Calculated properties

When Ga3AlBAs5 (R3m) is calculated with DFT-LDA, the E_f is -0.17 eV per atom.